Simulation summary

| Formula | Symmetry | System | Functional | Remark | min. Ru-Si distance at max. stress (neighbors defined at zero strain) [Å] | Longest Ru-Si distance at maximum stress among pairs that are neighbours in the undeformed lattice [Å] |
|---|---|---|---|---|---|---|
| ruthenium monosilicide | Pm$\bar{3}$m, cubic | under uniaxial strain perpendicular to (100), in-plane lattice parameters fixed | r2SCAN | run without spin, though a magnetic state lies lower at the highest stress; past the first instability in r2SCAN | 2.92 | 2.92 |